Relaxed structures from a DFT study of Pt on Nb's site at the top of the slip by 1/2[1-11] on (110) in Nb (Im-3m)

They can include metastable forms and reference structures, such as a clean host or a free molecule. Learned potentials proposed many of the starting structures, and made any amorphous part.

A guest at one site (Nb107Pt), relaxed in r2SCAN with the slip held:
108
Lattice="7.6295 -5.3949 0 1.9074 10.7897 0 -1.4305 0 21.1812" pbc="T T T"
Nb 5.722 -4.048 1.073
Nb 4.772 -1.356 1.073
Nb 7.627 -1.353 1.088
Nb 1.914 -1.348 1.075
Nb 3.821 1.345 1.092
Nb 6.677 1.349 1.101
Nb 0.961 1.35 1.072
Nb 2.856 4.048 1.103
Nb 8.582 4.046 1.078
Nb 5.714 4.054 1.097
Nb 1.907 6.744 1.095
Nb 4.762 6.749 1.079
Nb 3.817 -2.7 3.398
Nb 6.689 -2.711 3.432
Nb 0.004 -0.002 3.414
Nb 2.87 0.003 3.427
Nb 5.732 -0.016 3.444
Nb 1.917 2.71 3.423
Nb 4.765 2.7 3.447
Nb 7.616 2.688 3.422
Nb 0.949 5.398 3.442
Nb 3.801 5.413 3.448
Nb 6.672 5.389 3.427
Nb 2.852 8.102 3.437
Nb 5.712 -4.038 5.721
Nb 1.928 -1.362 5.725
Nb 0.982 1.342 5.716
Nb 8.556 4.053 5.718
Nb 4.788 -1.366 5.751
Nb 7.635 -1.362 5.772
Nb 3.834 1.343 5.76
Nb 6.683 1.354 5.776
Nb 2.845 4.047 5.777
Nb 5.698 4.052 5.763
Nb 1.896 6.761 5.777
Nb 4.755 6.753 5.756
Pt 0.004 -0.001 7.916
Nb 2.894 -0.02 8.043
Nb 6.65 5.404 8.046
Nb 6.72 -2.781 8.111
Nb 3.819 -2.702 8.076
Nb 5.738 -0.038 8.124
Nb 1.904 2.66 8.106
Nb 4.764 2.699 8.109
Nb 7.633 2.738 8.104
Nb 0.948 5.399 8.138
Nb 3.791 5.44 8.128
Nb 2.82 8.177 8.109
Nb 1.378 0.017 10.478
Nb 8.168 5.377 10.476
Nb 5.251 -2.674 10.556
Nb 4.239 0.022 10.578
Nb 7.128 0.015 10.624
Nb 3.331 2.707 10.602
Nb 6.21 2.694 10.599
Nb 0.468 2.757 10.623
Nb 2.4 5.37 10.626
Nb 5.297 5.383 10.576
Nb 1.438 8.02 10.622
Nb 4.284 8.076 10.555
Nb 3.325 -1.352 12.914
Nb 6.183 -1.346 12.934
Nb -0.484 1.338 12.892
Nb 2.374 1.336 12.92
Nb 5.234 1.353 12.94
Nb 1.432 4.042 12.942
Nb 4.308 4.043 12.939
Nb 7.162 4.057 12.913
Nb 0.478 6.744 12.942
Nb 3.354 6.741 12.934
Nb 6.21 6.749 12.911
Nb 2.386 9.453 12.892
Nb 5.245 -2.699 15.23
Nb 1.428 0.002 15.233
Nb 4.285 0.003 15.243
Nb 0.481 2.695 15.24
Nb 5.251 5.392 15.24
Nb 8.109 5.394 15.228
Nb 1.43 8.094 15.238
Nb 4.287 8.094 15.229
Nb 7.147 0.001 15.259
Nb 3.344 2.695 15.261
Nb 6.197 2.699 15.257
Nb 2.387 5.393 15.259
Nb 3.338 -1.347 17.577
Nb 6.199 -1.346 17.59
Nb -0.474 1.349 17.579
Nb 5.244 1.349 17.607
Nb 2.382 1.352 17.594
Nb 1.429 4.047 17.601
Nb 4.291 4.044 17.605
Nb 7.152 4.042 17.59
Nb 0.477 6.742 17.597
Nb 3.338 6.744 17.589
Nb 6.202 6.739 17.577
Nb 2.383 9.441 17.575
Nb 5.248 -2.703 19.913
Nb 1.434 -0.001 19.917
Nb 4.29 -0.005 19.936
Nb 7.147 0.002 19.934
Nb 0.477 2.699 19.928
Nb 3.337 2.7 19.941
Nb 6.198 2.698 19.937
Nb 2.38 5.401 19.939
Nb 5.246 5.394 19.926
Nb 8.111 5.393 19.914
Nb 1.431 8.096 19.923
Nb 4.293 8.091 19.914

A guest at one site (Nb107Pt), relaxed in r2SCAN with the slip held:
108
Lattice="7.6295 -5.3949 0 1.9074 10.7897 0 -1.4305 0 21.1812" pbc="T T T"
Nb 5.729 -4.048 1.1
Nb 4.769 -1.35 1.059
Nb 7.631 -1.355 1.096
Nb 1.911 -1.343 1.099
Nb 0.957 1.348 1.088
Nb 3.809 1.349 1.098
Nb 6.672 1.345 1.095
Nb 5.717 4.047 1.09
Nb 8.578 4.038 1.078
Nb 2.864 4.055 1.079
Nb 1.907 6.744 1.086
Nb 4.771 6.75 1.095
Nb 3.82 -2.691 3.434
Nb 6.687 -2.71 3.429
Nb -0.006 -0.002 3.409
Nb 2.85 0.012 3.43
Nb 5.72 -0.007 3.432
Nb 1.909 2.698 3.41
Nb 4.765 2.697 3.434
Nb 7.636 2.703 3.436
Nb 0.953 5.387 3.431
Nb 3.81 5.391 3.435
Nb 6.678 5.395 3.434
Nb 2.863 8.102 3.432
Nb 5.718 -4.053 5.739
Nb 7.633 -1.357 5.739
Nb 1.904 -1.339 5.742
Nb 4.768 -1.348 5.739
Pt 0.956 1.348 5.722
Nb 6.678 1.343 5.743
Nb 3.817 1.355 5.738
Nb 2.853 4.035 5.746
Nb 8.591 4.055 5.746
Nb 1.908 6.744 5.741
Nb 4.765 6.75 5.745
Nb 5.721 4.046 5.753
Nb 3.812 -2.673 8.065
Nb 6.689 -2.714 8.066
Nb -0.002 -0.017 8.071
Nb 2.848 0.016 8.067
Nb 5.726 -0.025 8.062
Nb 1.911 2.715 8.076
Nb 4.765 2.688 8.084
Nb 7.635 2.696 8.079
Nb 0.954 5.378 8.08
Nb 3.808 5.396 8.081
Nb 6.679 5.405 8.084
Nb 2.86 8.109 8.08
Nb 5.237 -2.693 10.578
Nb 1.434 -0.01 10.561
Nb 4.3 -0.001 10.575
Nb 7.142 0.016 10.579
Nb 0.47 2.704 10.564
Nb 3.341 2.683 10.583
Nb 6.207 2.712 10.583
Nb 2.375 5.376 10.586
Nb 5.239 5.388 10.582
Nb 8.106 5.407 10.58
Nb 1.44 8.103 10.586
Nb 4.3 8.077 10.579
Nb 3.339 -1.348 12.926
Nb 6.195 -1.345 12.927
Nb 2.379 1.346 12.925
Nb -0.475 1.353 12.924
Nb 5.241 1.353 12.931
Nb 1.426 4.044 12.918
Nb 4.291 4.046 12.933
Nb 7.159 4.045 12.929
Nb 0.477 6.743 12.929
Nb 3.341 6.738 12.929
Nb 6.202 6.742 12.931
Nb 2.388 9.442 12.922
Nb 5.244 -2.697 15.246
Nb 1.431 -0.002 15.242
Nb 4.288 -0.001 15.247
Nb 7.149 0.004 15.245
Nb 0.474 2.701 15.243
Nb 3.338 2.7 15.247
Nb 6.2 2.697 15.25
Nb 2.384 5.395 15.247
Nb 5.247 5.394 15.249
Nb 8.109 5.394 15.244
Nb 1.432 8.088 15.247
Nb 4.295 8.09 15.248
Nb 3.337 -1.347 17.596
Nb 6.198 -1.348 17.588
Nb -0.477 1.348 17.594
Nb 5.24 1.348 17.598
Nb 2.381 1.354 17.589
Nb 1.429 4.049 17.59
Nb 4.29 4.047 17.595
Nb 7.156 4.042 17.594
Nb 0.479 6.742 17.592
Nb 3.342 6.745 17.599
Nb 6.201 6.74 17.592
Nb 2.386 9.438 17.591
Nb 5.249 -2.702 19.93
Nb 1.431 0.001 19.93
Nb 4.292 0 19.932
Nb 7.147 -0.001 19.933
Nb 0.478 2.704 19.925
Nb 3.334 2.698 19.935
Nb 6.197 2.698 19.938
Nb 2.382 5.396 19.936
Nb 5.247 5.397 19.935
Nb 8.105 5.387 19.925
Nb 1.433 8.094 19.935
Nb 4.296 8.092 19.933

A guest at one site (Nb107Pt), relaxed in r2SCAN with the slip held:
108
Lattice="7.6295 -5.3949 0 1.9074 10.7897 0 -1.4305 0 21.1812" pbc="T T T"
Nb 5.734 -4.054 1.091
Nb 4.769 -1.357 1.09
Nb 7.63 -1.355 1.09
Nb 1.899 -1.343 1.093
Nb 0.959 1.347 1.082
Nb 3.812 1.343 1.092
Nb 6.68 1.357 1.096
Nb 2.854 4.041 1.097
Nb 8.577 4.045 1.08
Nb 5.721 4.052 1.093
Nb 1.907 6.751 1.091
Nb 4.772 6.752 1.09
Nb 3.816 -2.699 3.417
Nb 6.685 -2.703 3.419
Pt -0.001 0 3.41
Nb 2.865 -0.002 3.415
Nb 5.722 -0.007 3.424
Nb 1.906 2.688 3.425
Nb 4.768 2.697 3.43
Nb 7.63 2.708 3.424
Nb 0.952 5.396 3.426
Nb 3.814 5.402 3.424
Nb 6.673 5.395 3.414
Nb 2.855 8.099 3.419
Nb 5.731 -4.053 5.718
Nb 4.776 -1.36 5.723
Nb 7.635 -1.36 5.735
Nb 1.902 -1.343 5.72
Nb 0.963 1.347 5.733
Nb 3.816 1.34 5.733
Nb 6.68 1.357 5.732
Nb 2.853 4.04 5.733
Nb 8.577 4.047 5.734
Nb 5.719 4.055 5.732
Nb 1.901 6.757 5.734
Nb 4.762 6.752 5.723
Nb 3.813 -2.699 8.088
Nb 6.688 -2.706 8.067
Nb 0.002 -0.001 8.064
Nb 2.862 -0.015 8.058
Nb 5.727 -0.008 8.076
Nb 1.922 2.689 8.09
Nb 4.77 2.698 8.083
Nb 7.615 2.711 8.088
Nb 0.952 5.395 8.085
Nb 3.811 5.402 8.075
Nb 6.677 5.411 8.057
Nb 2.846 8.097 8.066
Nb 5.248 -2.696 10.575
Nb 1.427 0.005 10.575
Nb 4.285 0.006 10.575
Nb 7.15 -0.003 10.588
Nb 0.473 2.702 10.58
Nb 3.338 2.705 10.588
Nb 6.202 2.688 10.588
Nb 2.386 5.397 10.586
Nb 5.251 5.389 10.575
Nb 8.108 5.391 10.574
Nb 1.435 8.09 10.582
Nb 4.29 8.091 10.573
Nb 3.336 -1.349 12.926
Nb 6.197 -1.349 12.93
Nb -0.48 1.348 12.927
Nb 2.384 1.348 12.928
Nb 5.245 1.349 12.932
Nb 1.431 4.045 12.935
Nb 4.291 4.047 12.931
Nb 7.155 4.046 12.931
Nb 0.479 6.741 12.936
Nb 3.341 6.746 12.929
Nb 6.198 6.744 12.926
Nb 2.385 9.443 12.924
Nb 5.245 -2.697 15.246
Nb 1.43 0.002 15.245
Nb 0.476 2.699 15.249
Nb 5.247 5.393 15.247
Nb 8.108 5.395 15.25
Nb 1.43 8.092 15.247
Nb 4.292 8.092 15.249
Nb 4.288 -0.002 15.252
Nb 7.152 0 15.252
Nb 3.338 2.698 15.25
Nb 6.2 2.696 15.252
Nb 2.386 5.396 15.256
Nb 6.197 -1.351 17.601
Nb 3.338 -1.349 17.596
Nb 2.383 1.345 17.6
Nb -0.474 1.352 17.593
Nb 5.246 1.351 17.604
Nb 1.429 4.044 17.604
Nb 7.151 4.044 17.596
Nb 4.293 4.05 17.602
Nb 0.479 6.745 17.602
Nb 3.337 6.744 17.597
Nb 6.201 6.743 17.595
Nb 2.382 9.441 17.596
Nb 5.249 -2.705 19.946
Nb 1.426 -0.003 19.945
Nb 4.29 -0.001 19.944
Nb 7.15 0.001 19.936
Nb 0.483 2.7 19.928
Nb 3.335 2.697 19.933
Nb 6.191 2.696 19.927
Nb 2.384 5.397 19.943
Nb 5.252 5.398 19.945
Nb 8.108 5.394 19.94
Nb 1.431 8.099 19.946
Nb 4.294 8.092 19.908

A guest at one site (Nb107Pt), relaxed in r2SCAN with the slip held:
108
Lattice="7.6295 -5.3949 0 1.9074 10.7897 0 -1.4305 0 21.1812" pbc="T T T"
Nb 5.721 -4.046 1.078
Nb 7.63 -1.35 1.078
Nb 1.907 -1.348 1.079
Nb 4.768 -1.348 1.081
Pt 0.955 1.349 1.082
Nb 3.816 1.35 1.078
Nb 6.673 1.346 1.081
Nb 2.854 4.036 1.08
Nb 5.722 4.046 1.079
Nb 8.59 4.056 1.079
Nb 1.907 6.743 1.079
Nb 4.77 6.747 1.081
Nb 3.817 -2.691 3.41
Nb 6.683 -2.705 3.405
Nb -0.002 0 3.413
Nb 2.852 0.008 3.406
Nb 5.718 -0.007 3.41
Nb 1.91 2.698 3.416
Nb 4.768 2.695 3.411
Nb 7.637 2.705 3.41
Nb 0.951 5.388 3.413
Nb 3.808 5.387 3.409
Nb 6.68 5.398 3.412
Nb 2.862 8.098 3.414
Nb 5.729 -4.043 5.721
Nb 7.631 -1.354 5.722
Nb 1.905 -1.343 5.722
Nb 0.952 1.349 5.723
Nb 3.809 1.348 5.719
Nb 6.674 1.347 5.725
Nb 5.723 4.046 5.734
Nb 8.581 4.042 5.739
Nb 2.865 4.051 5.739
Nb 1.907 6.742 5.734
Nb 4.77 6.745 5.725
Nb 4.767 -1.349 5.752
Nb 3.815 -2.696 8.08
Nb 6.681 -2.7 8.078
Nb -0.001 -0.004 8.082
Nb 2.857 0.003 8.076
Nb 5.72 -0.004 8.081
Nb 1.909 2.704 8.081
Nb 4.768 2.696 8.077
Nb 7.628 2.7 8.076
Nb 0.948 5.398 8.078
Nb 3.815 5.393 8.077
Nb 6.678 5.393 8.077
Nb 2.866 8.091 8.077
Nb 5.246 -2.696 10.583
Nb 1.43 -0.002 10.584
Nb 4.289 -0.001 10.584
Nb 7.152 0.002 10.583
Nb 0.475 2.699 10.586
Nb 3.339 2.697 10.585
Nb 6.199 2.699 10.585
Nb 2.386 5.395 10.585
Nb 5.246 5.396 10.584
Nb 8.106 5.394 10.588
Nb 1.43 8.091 10.584
Nb 4.293 8.092 10.583
Nb 3.337 -1.348 12.933
Nb 6.199 -1.348 12.931
Nb -0.477 1.349 12.937
Nb 5.242 1.348 12.936
Nb 2.382 1.35 12.931
Nb 1.431 4.047 12.933
Nb 4.292 4.046 12.932
Nb 7.154 4.044 12.934
Nb 0.477 6.741 12.932
Nb 3.34 6.745 12.935
Nb 6.202 6.743 12.932
Nb 2.383 9.44 12.933
Nb 5.248 -2.699 15.254
Nb 1.429 0 15.254
Nb 4.291 0.001 15.251
Nb 7.149 0 15.256
Nb 0.479 2.701 15.253
Nb 3.337 2.696 15.256
Nb 6.199 2.701 15.258
Nb 2.383 5.393 15.258
Nb 5.246 5.398 15.256
Nb 8.106 5.391 15.254
Nb 1.432 8.091 15.257
Nb 4.291 8.091 15.251
Nb 6.2 -1.353 17.611
Nb 3.34 -1.349 17.575
Nb -0.475 1.347 17.609
Nb 2.378 1.346 17.612
Nb 5.241 1.348 17.606
Nb 4.289 4.047 17.599
Nb 7.147 4.042 17.593
Nb 1.434 4.051 17.593
Nb 0.475 6.743 17.598
Nb 3.341 6.747 17.604
Nb 6.207 6.745 17.61
Nb 2.386 9.445 17.61
Nb 5.252 -2.702 19.94
Nb 1.424 0.004 19.943
Nb 4.288 -0.006 19.94
Nb 7.15 -0.006 19.935
Nb 0.479 2.695 19.932
Nb 3.334 2.693 19.937
Nb 6.204 2.705 19.939
Nb 2.379 5.389 19.939
Nb 5.25 5.4 19.935
Nb 8.105 5.395 19.931
Nb 1.432 8.098 19.934
Nb 4.295 8.099 19.94

A guest at one site (Nb107Pt), relaxed in r2SCAN with the slip held:
108
Lattice="7.6295 -5.3949 0 1.9074 10.7897 0 -1.4305 0 21.1812" pbc="T T T"
Nb 5.727 -4.039 1.068
Nb 7.625 -1.356 1.067
Nb 1.907 -1.348 1.074
Nb 4.762 -1.344 1.066
Nb 0.962 1.344 1.063
Nb 3.818 1.348 1.077
Nb 6.672 1.345 1.07
Nb 2.858 4.041 1.07
Nb 5.715 4.038 1.066
Nb 8.585 4.05 1.069
Nb 1.911 6.751 1.066
Nb 4.771 6.75 1.071
Nb 3.813 -2.693 3.404
Nb 6.676 -2.698 3.439
Nb 0.007 0.001 3.403
Nb 2.86 0 3.406
Nb 5.715 0 3.403
Nb 1.908 2.693 3.405
Nb 4.771 2.702 3.42
Nb 7.631 2.697 3.416
Nb 0.951 5.393 3.41
Nb 3.815 5.395 3.415
Nb 6.679 5.395 3.409
Nb 2.858 8.09 3.418
Nb 5.722 -4.047 5.737
Nb 1.906 -1.351 5.737
Nb 4.766 -1.348 5.733
Nb 7.629 -1.349 5.736
Nb 0.955 1.348 5.733
Nb 3.815 1.35 5.736
Nb 6.674 1.346 5.732
Nb 2.859 4.046 5.732
Nb 5.721 4.044 5.729
Nb 8.585 4.048 5.733
Nb 1.909 6.746 5.731
Nb 4.772 6.746 5.732
Nb 3.814 -2.698 8.085
Nb 6.677 -2.699 8.082
Nb 0.001 0 8.084
Nb 2.861 0.002 8.083
Nb 5.722 0.001 8.084
Nb 1.909 2.699 8.084
Nb 4.768 2.697 8.082
Nb 7.629 2.697 8.084
Nb 0.953 5.393 8.081
Nb 3.815 5.394 8.084
Nb 6.676 5.395 8.081
Nb 2.86 8.093 8.083
Nb 5.244 -2.696 10.589
Nb 1.431 -0.002 10.588
Nb 4.29 0 10.587
Nb 7.152 0 10.59
Nb 0.478 2.698 10.586
Nb 3.339 2.697 10.588
Nb 6.199 2.698 10.587
Nb 2.384 5.395 10.587
Nb 5.246 5.397 10.59
Nb 8.107 5.394 10.587
Nb 1.431 8.093 10.589
Nb 4.29 8.091 10.587
Nb 3.336 -1.348 12.938
Nb 6.199 -1.348 12.934
Nb -0.475 1.348 12.938
Nb 5.244 1.347 12.938
Nb 2.385 1.351 12.934
Nb 1.427 4.044 12.939
Nb 4.29 4.043 12.94
Nb 7.155 4.049 12.939
Nb 0.478 6.745 12.942
Nb 3.34 6.744 12.939
Nb 6.199 6.743 12.935
Nb 2.384 9.44 12.935
Nb 5.245 -2.697 15.232
Nb 1.431 0 15.265
Nb 4.284 -0.001 15.268
Nb 7.15 -0.001 15.262
Nb 0.479 2.693 15.266
Nb 3.341 2.699 15.253
Nb 6.197 2.698 15.255
Nb 2.384 5.395 15.256
Nb 5.248 5.396 15.261
Nb 8.113 5.395 15.268
Nb 1.428 8.088 15.251
Nb 4.291 8.097 15.266
Nb 6.194 -1.356 17.603
Nb 3.33 -1.344 17.607
Nb -0.47 1.344 17.605
Nb 2.385 1.348 17.597
Nb 5.243 1.345 17.602
Nb 1.428 4.04 17.6
Nb 4.288 4.039 17.604
Nb 7.156 4.05 17.601
Nb 3.341 6.749 17.601
Nb 0.484 6.752 17.605
Nb 6.204 6.751 17.604
Nb 2.381 9.442 17.594
Nb 5.245 -2.697 19.926
Pt 1.431 0 19.926
Nb 4.293 0.001 19.926
Nb 7.15 -0.005 19.925
Nb 0.479 2.698 19.926
Nb 3.332 2.687 19.926
Nb 6.199 2.697 19.926
Nb 2.384 5.395 19.926
Nb 5.247 5.4 19.927
Nb 8.105 5.394 19.926
Nb 1.437 8.102 19.926
Nb 4.289 8.092 19.926
